First-principles data

Within PBE0-D3(BJ)/SMD//B3LYP-D4, the aqueous oxidation of the Si-Si bond of Si(SiH3)2(OH)-SiH3 (a cluster model of silicon) by Br2 (3 further explicit waters, etchant at 1 mol/L, one-step oxidation) (remark: this method missed its lab check; the change with temperature is unreliable) is found to have a per-bond log10 TST rate (rate in s⁻¹) for 1 M etchant at T = 80 °C of 3.5.

the Si vacancy on Ni/Si-terminated fluorite NiSi2(331) (bulk-terminated, minimum-surface-energy termination) was studied in PBEsol + transition-state theory with r2SCAN vibrations (remark: the same calculation in r2SCAN missed its lab check on pure metals' adatoms; this ideal face wouldn't be stable in equilibrium), where its log10 of the defect diffusion coefficient along [-110] in cm²/s at 300 °C equals -10.6.

Interstitial Ni in monoclinic HfO2 (space group P21/c) (charge +1, spin 1/2, about Ci symmetry, nucleus: Hf with 7 O at 2.08 to 2.24 Å and 1 Ni at 2.48 Å, 2.48 Å from the atom with the most spin, mean of 2 alike) was studied in r2SCAN on HSE06 geometries, where its spin-up minus spin-down electron count in the atom's Voronoi cell equals -0.015 electrons.

Within PBEsol on r2SCAN geometries, the model's 36 N atoms bonded to six Ti in the electrode in a stack of TiN(001)/ZrO₂(010)/TiN(001) heterostructure with ZrO₂ in the monoclinic phase (remark: atoms' shifts narrowly missed their lab check; one small model of the interface; the stack has a lower, rebuilt form; the stack's own moments are left out) is found to have a mean ΔEB(N 1s) (initial state, relative to the electrode-interior mean) of 0.06 eV, a N 1s ΔBE (initial state, min) vs. the electrode-interior average of -0.03 eV and a maximum initial-state N 1s core-level shift relative to the mean line inside the electrode of 0.18 eV.